r²SCAN+D3(BJ) predicts that monoclinic BaSr4N2Se2 (C2/m, monoclinic) (on the lattice of BaSr4N2S2) (remark: doubtful) has an average high-frequency dielectric constant of 5.664 and a polarization-averaged long-wavelength refractive index of 2.380.
r2SCAN predicts that triclinic MgGa2TeSe3 (P1, triclinic) has an average high-frequency dielectric constant of 6.298 and a polarization-averaged long-wavelength refractive index of 2.510.
r²SCAN+D4 gives Zn3Al2Se6 (R3) an average high-frequency dielectric constant of 5.790, a polarization-averaged long-wavelength refractive index of 2.406 and a double refraction (n_e − n_o) of 0.029.
r²SCAN+D4 gives Ca2BiSbO6 (R3) an average high-frequency dielectric constant of 4.461, a polarization-averaged long-wavelength refractive index of 2.112 and a double refraction (n_e − n_o) of -0.011.